When BaY2S3 (P-3m1) is calculated with r²SCAN, the density of states within about 0.4 eV of the Fermi energy is 0.371 states/eV per atom.
We ran r²SCAN+D3(BJ) on N$_\text{i}$ (q = 0) in hexagonal MoHf$_2$N$_3$ (P$\bar{6}$m2, No. 187) (periodic cell with 48 atoms) and found that its density of states within about 0.4 eV of the Fermi energy is 0.349 states/eV per atom.
When monoclinic SnMnS$_3$ (P2$_1$/m, No. 11) is calculated with rev-vdW-DF2, the density of states within about 0.4 eV of the Fermi energy is 0.353 states/eV per atom, the DOS spin polarization near E$_F$ is -16.19 % and the largest local spin magnetic moment μ$_{spin}$ is 3.750 μB.
When a neutral C interstitial in ZrPd2P2 (P-3m1) (30-atom cell) is calculated with r²SCAN, the density of states within about 0.4 eV of the Fermi energy is 0.503 states/eV per atom.
We ran r²SCAN+SOC on Te$_\text{Pt}$ (q = 0) (site 4 of 4) in trigonal Pt$_2$Se$_3$Te (P3m1, No. 156) (periodic cell with 36 atoms) (remark: doubtful: the average over energy may be far from the value at the Fermi level itself, and can even change the other way) and found that its density of states within about 0.4 eV of the Fermi energy is 0.314 states/eV per atom.
When Cd$_\text{Al}$ in tetragonal AlIr$_3$V$_2$ (P4/mmm, No. 123) (1/4 substitution) is calculated with r²SCAN, the density of states within about 0.4 eV of the Fermi energy is 0.790 states/eV per atom.
We ran SG4 on monoclinic Zn$_8$Ag$_2$Au$_3$Cu (Pm, No. 6) and found that its density of states within about 0.4 eV of the Fermi energy is 0.255 states/eV per atom.
When Au$_\text{Pt}$ (8-fold site) in tetragonal Pt$_3$HfY$_2$Si$_4$ (P$\bar{4}$m2, No. 115) (1/9 substitution) is calculated with GGA-PBEsol (remark: doubtful: it relaxed to a cell whose proportions differ from the given one's by over 8%), the density of states within about 0.4 eV of the Fermi energy is 0.346 states/eV per atom.
When Sb$_\text{As}$ in trigonal Ni$_2$YCaAs$_2$ (P$\bar{3}$m1, No. 164) (doped with 25% antimony) is calculated with r²SCAN, the density of states within about 0.4 eV of the Fermi energy is 0.558 states/eV per atom.
We ran optB88-vdW on P$_\text{Te}$ (site 3 of 3) in trigonal MoZrSeTe$_3$ (P3m1, No. 156) (1/12 substitution) and found that its density of states within about 0.4 eV of the Fermi energy is 0.396 states/eV per atom.
When tetragonal Al$_3$Ir$_4$Fe (P4/mmm, No. 123) is calculated with r²SCAN, the density of states within about 0.4 eV of the Fermi energy is 0.476 states/eV per atom, the DOS spin polarization near E$_F$ is -42.04 % and the largest local spin magnetic moment μ$_{spin}$ is 3.446 μB.
We ran r²SCAN on orthorhombic Co$_2$ZrHf$_2$Si$_3$ (Cmcm, No. 63) and found that its density of states within about 0.4 eV of the Fermi energy is 0.680 states/eV per atom.
When V$_\text{Pd}$ (q = 0) in tetragonal Ag$_4$Pd$_2$Ba (I4/mmm, No. 139) (periodic cell with 28 atoms) is calculated with r²SCAN, the density of states within about 0.4 eV of the Fermi energy is 0.299 states/eV per atom.
When Zn substituting for Mg in MgIrP (Pnma) (1 in 8) is calculated with vdW-DF-cx, the density of states within about 0.4 eV of the Fermi energy is 0.319 states/eV per atom.
When BaCaMg4Au6 (I4/mmm) is calculated with HSE, the density of states within about 0.4 eV of the Fermi energy is 0.360 states/eV per atom.
We ran r²SCAN+SOC on Ga$_\text{Mg}$ (q = 0) in hexagonal GaV$_4$MgC$_2$ (P$\bar{6}$m2, No. 187) (periodic cell with 32 atoms) and found that its density of states within about 0.4 eV of the Fermi energy is 0.580 states/eV per atom.
We ran r²SCAN on Nb$_\text{Sc}$ (next to 4 Ga, 3 Pd and 1 Rh) in rhombohedral Ga$_2$PdRhSc$_4$ (R$\bar{3}$m, No. 166) (1/16 substitution) and found that its density of states within about 0.4 eV of the Fermi energy is 0.565 states/eV per atom.
We ran r²SCAN on Nb$_\text{Ti}$ in L12 Pt$_3$Ti (Pm$\bar{3}$m, No. 221) (1/8 substitution) and found that its density of states within about 0.4 eV of the Fermi energy is 0.827 states/eV per atom.
We ran r²SCAN on CoPd2Ge8 (P-1) and found that its density of states within about 0.4 eV of the Fermi energy is 0.369 states/eV per atom.
We ran HSE on In$_\text{i}$ (q = 0) in trigonal InSr$_2$ (P31m, No. 157) (periodic cell with 27 atoms) and found that its density of states within about 0.4 eV of the Fermi energy is 0.532 states/eV per atom.
We ran HSE on Gd$_\text{Y}$ in trigonal ZnIrY (P31m, No. 157) (1/9 substitution) and found that its density of states within about 0.4 eV of the Fermi energy is 0.383 states/eV per atom, its DOS spin polarization near E$_F$ is 2.26 %, its net spin magnetic moment per cell is 7.115 μB and its largest local spin magnetic moment μ$_{spin}$ is 7.082 μB.
We ran r²SCAN on Mg$_\text{Zn}$ (q = 0) in rhombohedral Zn$_3$CoMg$_2$ (R$\bar{3}$m, No. 166) (periodic cell with 24 atoms) and found that its density of states within about 0.4 eV of the Fermi energy is 0.445 states/eV per atom.
When cubic TaSi$_3$Ge$_4$ (P$\bar{4}$3m, No. 215) is calculated with GGA-PBEsol, the density of states within about 0.4 eV of the Fermi energy is 0.499 states/eV per atom and the excess enthalpy over a mechanical mixture of F$\bar{4}$3m SiGe and F$\bar{4}$3m TaGe is 137.1 meV per atom.
We ran HSE on Mn$_\text{Ru}$ in tetragonal Sn$_2$Ru (I4/mcm, No. 140) (1/8 substitution) and found that its density of states within about 0.4 eV of the Fermi energy is 0.351 states/eV per atom, its DOS spin polarization near E$_F$ is -4.42 %, its net spin magnetic moment per cell is 5.535 μB and its largest local spin magnetic moment μ$_{spin}$ is 4.327 μB.
We ran BLYP on tetragonal Pd$_2$BaP$_4$ (I4/mmm, No. 139) and found that its density of states within about 0.4 eV of the Fermi energy is 0.277 states/eV per atom.
We ran r²SCAN+rVV10 on V$_\text{Ga}$ (q = 0) in rhombohedral GaCo$_3$Sc$_2$ (R$\bar{3}$m, No. 166) (periodic cell with 24 atoms) and found that its density of states within about 0.4 eV of the Fermi energy is 0.791 states/eV per atom, its DOS spin polarization near E$_F$ is -29.25 %, its net spin magnetic moment per cell is 12.25 μB and its largest local spin magnetic moment μ$_{spin}$ is 1.577 μB.
We ran LDA on V$_\text{Ge}$ (q = 0) (site 1 of 5) in monoclinic AlZr$_4$Ge$_7$ (C2, No. 5) (periodic cell with 48 atoms) and found that its density of states within about 0.4 eV of the Fermi energy is 0.307 states/eV per atom.
We ran HSE on H$_\text{i}$ (q = 0) in rhombohedral AlIn$_3$P$_4$ (R$\bar{3}$m, No. 166) (periodic cell with 32 atoms) and found that its density of states within about 0.4 eV of the Fermi energy is 0.254 states/eV per atom.
When Ruddlesden-Popper Fe$_2$Sr$_3$O$_6$ (I4/mmm, No. 139) is calculated with GGA-PBEsol (remark: not the ground state), the density of states within about 0.4 eV of the Fermi energy is 0.417 states/eV per atom, the DOS spin polarization near E$_F$ is -62.21 % and the largest local spin magnetic moment μ$_{spin}$ is 3.182 μB.
When Sn substituting for Ge in V7Ge (Pm-3) (1 in 4) is calculated with r²SCAN, the density of states within about 0.4 eV of the Fermi energy is 0.999 states/eV per atom.
When P$_\text{O}$ in cubic niobium monoxide (Pm$\bar{3}$m, No. 221) (doped with 8.33% phosphorus) is calculated with GGA-PBEsol, the density of states within about 0.4 eV of the Fermi energy is 0.390 states/eV per atom.
When tetragonal U$_2$N$_2$Te (I4/mmm, No. 139) is calculated with HSE, the density of states within about 0.4 eV of the Fermi energy is 0.097 states/eV per atom, the DOS spin polarization near E$_F$ is 98.21 % and the largest local spin magnetic moment μ$_{spin}$ is 1.537 μB.